GGA-PBEsol gives the fluorite CoSi2 Σ17 (1 -5 5)/(-7 -1 1) asymmetric 61.9° grain boundary doped with interstitial oxygen (site ranked 1 of 77 from the most stable by a learned potential, 0.99 solute atoms per nm²) (remark: not checked against measurements; may depend on the cell's size) an impurity segregation energy measured from its most stable position in bulk CoSi2 (negative if trapped) of -1.51 eV.